1. aqueous conversion of [ZnCl(OH)(H2O)2] (distorted tetrahedral, singlet) to [ZnCl(OH)(H2O)] (trigonal planar, singlet), balanced by liquid water: PBE0-D3(BJ)/SMD//B3LYP-D4 with no outer waters (remark: not checked against measurements) ΔG°(25 °C) 21.6 kJ mol⁻¹
2. the aqueous conversion of [Cu(NO3)(H2O)3] (tetrahedral, singlet, ligand bound by 1 O) to [Cu(NO3)(H2O)2] (T-shaped, singlet, ligand bound by 1 O), balanced by liquid water; ligand, in any protonation state: nitrate: LC-ωPBE-D3(BJ)/SMD//B3LYP-D4 with no outer waters (remark: not checked against measurements) ΔG°(25 °C) -6.5 kJ mol⁻¹
3. the aqueous conversion of [Ge(C3H3O4)(OH)3] (tetrahedral, singlet, ligand bound by 1 carboxyl O, protonated at carboxyl O) to [Ge(C3H2O4)(OH)2(H2O)2] (octahedral, singlet, ligand bound by 2 carboxyl O), balanced by liquid water; ligand, in any protonation state: malonate: r2SCAN-D4/SMD//B3LYP-D4 with no outer waters (remark: not checked against measurements) ΔG°(25 °C) 15.7 kJ mol⁻¹
4. aqueous conversion of [Ga(C3H4N2)(OH)(H2O)4]²⁺ (octahedral, singlet, ligand bound by 1 ring N, protonated at ring N) to [Ga(C3H4N2)(OH)(H2O)3]²⁺ (trigonal bipyramidal, singlet, ligand bound by 1 ring N, protonated at ring N), balanced by liquid water; ligand, in any protonation state: pyrazole: ωB97M-V/SMD//B3LYP-D4 with no outer waters (remark: not checked against measurements) ΔG°(25 °C) 20.4 kJ mol⁻¹
5. aqueous conversion of [RuO2F2(H2O)] (trigonal bipyramidal, triplet) to [RuOF2(OH)2] (trigonal bipyramidal, singlet), balanced by liquid water: ωB97M-V/SMD//B3LYP-D4 with no outer waters (remark: not checked against measurements) ΔG°(25 °C) 6.6 kJ mol⁻¹
6. aqueous conversion of [Hf(C2H5NO2)(OH)4(H2O)] (distorted octahedral, singlet, ligand bound by 1 carboxyl O, protonated at amine N) to [Hf(C2H4NO2)(OH)3(H2O)2] (pentagonal bipyramidal, singlet, ligand bound by 1 amine N and 1 carboxyl O), balanced by liquid water; ligand, in any protonation state: glycinate: LC-ωPBE-D3(BJ)/SMD//B3LYP-D4 with no outer waters (remark: not checked against measurements) ΔG°(25 °C) 6.2 kJ mol⁻¹
7. aqueous conversion of [In(HO2)2(H2O)5]⁺ (capped octahedral, singlet, ligand bound by 2 O, protonated at O ×2) to [In(HO2)(H2O2)(OH)(H2O)3]⁺ (octahedral, singlet, ligand bound by 1 O and 1 OH, protonated at O ×2 and coordinated O), balanced by liquid water; ligand, in any protonation state: peroxide: LC-ωPBE-D3(BJ)/SMD//B3LYP-D4 with no outer waters (remark: not checked against measurements) ΔG°(25 °C) -22.3 kJ mol⁻¹
8. the aqueous conversion of [Ca(H2O)9]²⁺ (tricapped trigonal prismatic, singlet) to [Ca(H2O)7]²⁺ (pentagonal bipyramidal, singlet), balanced by liquid water: r2SCAN-D4/SMD//B3LYP-D4 with no outer waters (remark: not checked against measurements) ΔG°(25 °C) -13.0 kJ mol⁻¹